Simulation summary

gas-phase ion-pair formation e⁻ + CrO2(OH)(OiPr) → CrO2(OH)⁻ + OiPr⁺ (rearranged) + e⁻ / r2SCAN-D4//ωB97X-D3(BJ) (remark: not checked against measurements; the double hybrid and the other functionals disagree) / thermodynamic energy threshold E$_{thr}$ at 0 K: 6.86 eV
amorphous multicomponent oxide with In, Ga and Zn cations in a mole ratio of 3:1:1, In atom (bonded to 5 O; 3.23 Å from the defect) at an O vacancy (charge +2; the missing O was bonded to 2 In, 1 Ga and 1 Zn; nearest metals Zn at 2.3 Å, In at 2.5 Å, In at 2.7 Å, Ga at 2.9 Å and In at 3.1 Å) / DFT (r2SCAN) (remark: not checked against measurements; a learned potential made the glass; without the cell's charged background, about 0.2 eV higher per unit of positive charge; with the core hole its sign may differ) / initial-state In 1s core-level binding energy shift relative to the In average in the defect-free film: -0.02 eV / In 1s binding energy shift without final-state effects, relative to the same atom in the absence of the defect: 0.03 eV
zircon-type HfSiO$_4$, F–P defect pair (F$_\text{O}$–P$_\text{Si}$), charge -1, spin 1/2, about C1 symmetry, nucleus: O with 1 Si at 1.66 Å and 2 Hf at 2.11 to 2.12 Å, 2.71 Å from the atom with the most spin / hybrid DFT (HSE06) (remark: this charge is never the stable one) / p contribution to the site's PAW-sphere spin magnetisation: 0.007 electrons
ZnO (P63mc) with As on 2.78% of the Zn sites (1.2×10²¹ cm⁻³), periodic array of neutral dopants, at the undoped r2SCAN lattice, site symmetry m, no spin-orbit coupling / TASK on r2SCAN geometries (remark: the same calculation in HSE06 missed its lab check; another form is close in energy, and other methods may prefer it) / E$_F$ relative to the VB edge: 3.199 eV / shift of the absorption edge to higher energy: 1.272 eV / electron effective mass from the plasma frequency: 0.500 m0 / ω$_p$ (unscreened): 1.80 eV
reaction Al(EtCp)I* → AlI* + (EtCp)* on Al-terminated Ni2Al3(10-11) / harmonic transition-state theory on r2SCAN+rVV10//rev-vdW-DF2 (remark: the same calculation in rev-vdW-DF2 missed its lab check on barriers; no saddle, as the path falls straight to the products) / log10(k$_1$/s⁻¹), forward step, T = 200 °C: 10.8 / log10(k$_1$/s⁻¹), forward step, T = 300 °C: 11.2 / log10(k$_1$/s⁻¹), forward step, T = 400 °C: 11.4 / base-10 logarithm of the per-site reverse rate constant in s⁻¹ at 300 °C and unit coverages: 6.8
4H-SiC, Au incorporated on the Si sublattice, 4H polytype, charge +1, spin 1, on the hexagonal site of Si, about Cs symmetry, nucleus: Si with 4 C at 1.86 to 1.88 Å, 1.86 Å from the atom with the most spin, mean of 2 alike / PBEsol on HSE06 geometries (remark: the ground state is unsure) / integrated spin magnetization in the atom's Voronoi volume: 0.012 electrons
initially bare β-Si$_3$N$_4$(10$\bar{1}$0) surface after substitution of 3 Br for each of 4.5 N atoms per nm², A = 1.32 nm² per surface cell / r2SCAN+rVV10 (remark: a rebuilt layer, which a real surface needn't reach) / vacuum-referenced VBM of the slab's upper half: -6.50 eV / vacuum-referenced CBM projected on the upper half of the slab: -2.52 eV
pristine hexagonal La$_2$O$_3$(0001), surface O atom (bonded to 4 La; 0.9 Å below the adsorbate-free surface's top heavy atom) beside reacted HCl (split into Cl (on La) and H (on O)), areal coverage of 0.83 per square nanometer / HSE06 ΔSCF on r2SCAN+rVV10 geometries (remark: its lab check passed, but had no case like this; the substrate's O line converged slowly; other products may be lower; a little less sure, as it converged slowly) / O 1s relative binding energy (substrate line set to zero): -0.11 eV
gaseous Cu(acac)(C2H4), name: (acetylacetonato)(ethylene)copper / binary-encounter-Bethe (BEB) theory on G0W0 levels//ωB97X-D3(BJ) (remark: not checked against measurements) / σ$_{max}$ (total electron-impact ionization): 25.0 Å² / electron energy at which the ionization cross section peaks: 86 eV
elementary step W(cyclo[CCHCHCHCHCH])(C$_6$H$_6$)(ads) → W(C$_6$H$_6$)(ads) + cyclo[CCHCHCHCHCH](ads) on the W(110) surface / harmonic transition-state theory on RPBE//rev-vdW-DF2 (remark: an adsorbate's ring lies on the surface, and has nearly left its metal) / log10(k$_1$/s⁻¹), forward step, T = 200 °C: 7.8 / log10(k$_1$/s⁻¹), forward step, T = 300 °C: 8.9 / log10(k$_1$/s⁻¹), forward step, T = 400 °C: 9.6 / base-10 logarithm of the per-site reverse rate constant in s⁻¹ at 300 °C and unit coverages: 11.1
sapphire (Al$_2$O$_3$), Mg–vacancy defect pair (Mg$_\text{Al}$–Vac$_\text{Al}$), charge-state-specific ground-state geometry / DD-r2SCAN (remark: the spin is unsure; not checked against measurements) / V$_{rel}$ (q = -1, E$_F$ = VBM): 6.1 Å³ / relaxation volume in charge state -1 with the Fermi level at the conduction band minimum: -1.9 Å³
wurtzite AlN, Si–Y defect pair (Si$_\text{Al}$–Y$_\text{Al}$), charge -1, C1 symmetry, atom: the defect's Si, with 4 N and 1 Al as neighbours / DFT (r2SCAN) / highest single-atom vibrational wavenumber with all other atoms frozen: 525 1/cm / Einstein wavenumber along the intermediate principal axis (all other atoms fixed): 471 1/cm / ν̃_E (softest axis, all other atoms fixed): 345 1/cm